DFT results

- MnVTe4 [P2/m]: r2SCAN+rVV10 log moment slope with log volume 0.48, hydrostatic bulk modulus 34.4 GPa
- CoFe₂MgC [P4/mmm]: r²SCAN energy of formation 0.12 eV per atom